First-principles data

[r²SCAN] magnesium zinc sulfide MgZnS2 [Pmn2_1]: clamped-ion dielectric permittivity ε(∞) = 4.52, ionic permittivity = 2.90, RI = 2.13, birefringence Δn = 0.036, normal-incidence reflectance below the band gap = 0.130, electronic polarizability α_e = 10.9 Å³ per formula unit